{"formula": "Ti-site-substituted CaTiO3 in the perovskite structure (4 Hf per 8 f.u.)", "case": "one quasi-random cell, stress-free", "xc": "GGA-PBEsol", "remark": "not checked against measurements", "energy relative to 0.5 perovskite CaTiO3 + 0.5 perovskite CaHfO3 [meV per formula unit]": 74.1}